At the LDA level, the (001) facet of CuAuSn (space group I4/mmm) (slab thickness = 19.2 Å) shows a surface formation energy of 1.04 J m⁻². According to PBEsol, In4SbAs3 (space group P-43m) has a bulk modulus K of 51 GPa.